Computed values

Q: What does GGA-PBE give for yttrium orthoferrite [#221] (at the lattice parameters of YAlO$_{3}$)?
A: The magnetization M is 0.51 Bohr magnetons per atom.

Q: What does PBE+U give for Na$_{2}$PdMnF$_{7}$ [#74]?
A: The magnetization M is 0.35 Bohr magnetons per atom.

Q: What does GGA-PBE give for TiCrO2 [P-3m1] (remark: doubtful)?
A: The DOS near E$_{F}$ (about ±0.2 eV) is 0.626 states/eV per atom, the spin polarization around the Fermi energy is 51.93 % and the maximum spin magnetic moment on a single atom is 3.258 Bohr magnetons.

Task: estimate the GGA-PBEsol result for Co3Cu [I4/mmm] (+1.6% biaxial strain in the (110) plane, other dimensions held) (remark: doubtful).
Answer: strain energy 7.493 meV per atom

Q: What does GGA-PBEsol give for a freestanding sheet of WVS₄ (+0.8% in-plane biaxial strain) (remark: without LO-TO splitting)?
A: The highest-frequency Γ mode without LO–TO splitting is 422 cm⁻¹.

Task: estimate the PBE+D3(BJ) result for Laves phase KBi$_{2}$ (+2.4% (001) biaxial strain) (remark: doubtful).
Answer: DOS near E$_{F}$ (about ±0.2 eV) 0.596 states/eV per atom

Task: estimate the GGA-PBE result for Ru$_{3}$HgC [#221] (-1% uniaxial strain parallel to [110]).
Answer: volumetric mass density 12.46 g/cc, mean nearest-neighbour (NN) spacing 2.212 angstrom, min. C–1NN distance 2.046 angstrom, longest C bond length in the first coordination shell 2.054 angstrom and mean transverse normal strain 0.323 %

Task: estimate the GGA-PBEsol result for CdZn$_{5}$S$_{6}$ [#156] (-1.5% (0001) biaxial strain).
Answer: strain energy 4.319 meV per atom and mean in-plane normal stress in the tension-positive convention -2.198 GPa

Task: estimate the SevenNet-0 (machine-learned potential) result for LiBiTi$_{2}$O$_{6}$ [#25] (+2.4% uniaxial strain parallel to [100]).
Answer: strain energy 1.644 meV per atom and tension-positive uniaxial stress 1.961 GPa

Q: What does PET-OMat-S (machine-learned potential) give for HfSi2O6 [C222] (+5.4% shear strain between [100] and [010])?
A: The strain energy is 3.635 meV per atom and the shear stress τ is 1.345 GPa.

Task: estimate the GGA-PBEsol result for HgZn$_{5}$Se$_{6}$ [#6] (+1% (001) biaxial strain).
Answer: directional harmonic mean hole mass ⟨1/m$_{h}$*⟩⁻¹ 0.169 mₑ, strain energy 1.534 meV per atom and mean in-plane normal stress in the tension-positive convention 1.158 GPa

Task: estimate the rigid-ion Morse (force field) result for cuprous oxide [#224] (+4.5% (001) biaxial strain).
Answer: lowest zone-center optical phonon frequency (negative if imaginary) -81.56 cm⁻¹

Task: estimate the LDA result for TaTiSe$_{2}$Te$_{2}$ [#156].
Answer: enthalpy of formation -0.70 eV per atom

Q: What does SevenNet-l3i5 (machine-learned potential) give for CuIn$_{2}$Sn$_{2}$ [#15] (+1% (100) biaxial strain)?
A: The strain energy is 0.657 meV per atom and the mean in-plane normal stress in the tension-positive convention is 0.430 GPa.

Task: estimate the GGA-PBE result for Hf2Si2PBr [P4mm] (remark: doubtful).
Answer: DOS near E$_{F}$ (about ±0.2 eV) 0.145 states/eV per atom

Task: estimate the PBE+D3(BJ) result for 3C-silicon carbide [#216].
Answer: ΔE relative to R3m 0.35 meV per atom

Task: estimate the LDA result for gray tin (tin) (-1% (001) biaxial strain).
Answer: DOS near E$_{F}$ (about ±0.2 eV) 0.075 states/eV per atom

Task: estimate the GGA-PBEsol result for Ba$_{2}$PbSnO$_{6}$ [#225].
Answer: bulk modulus B 131 GPa

Q: What does PBE+U give for Eu$_{3}$CoTa$_{2}$O$_{9}$ [#164]?
A: The theoretical E$_{g}$ sampled on the k-grid (possibly larger than the full-zone gap, set to 0 when less than 0.1 eV) is 1.17 eV.

Q: What does GGA-PBE give for sodium thiophosphate [#121]?
A: The volumetric mass density is 1.797 g/cc, the mean nearest-neighbour (NN) spacing is 2.343 angstrom, the lattice constant a is 6.190 angstrom, the unit-cell edge length c is 11.01 angstrom and the average Na-site bond length (4 nearest neighbors) is 2.801 angstrom.
In the lab, Na3PS4 (cubic, I-43m) shows a density of 2.2 g/cm³ (approximate value).

Q: What does EAM (force field) give for TaW2Mo [P2/m] (+0.75% biaxial strain in the (001) plane)?
A: The mean atomic volume is 16.4 Å3/atom.

Task: estimate the GGA-PBEsol result for ordered Si$_{0.5}$Ge$_{0.5}$ [#194] (uniaxial strain ∥ [11-20]: +2.4%, transverse dimensions constant).
Answer: theoretical smallest valence-to-conduction band gap at the same k-point 0.366 eV

Task: estimate the r²SCAN result for YSc$_{2}$AlN$_{4}$ [#160] (remark: without LO-TO splitting).
Answer: highest-frequency Γ mode without LO–TO splitting 688 cm⁻¹

Q: What does GGA-PBE give for TiCuAl [#107]?
A: The DOS near E$_{F}$ (about ±0.2 eV) is 0.701 states/eV per atom and the ⟨v$_{F}$⟩ is 3.057 10⁵ m/s.